DFT results

When Al$_3$Pd$_4$Hf (#166) is calculated with DFT-PBEsol, the atomic volume is 15.1 Å³/atom.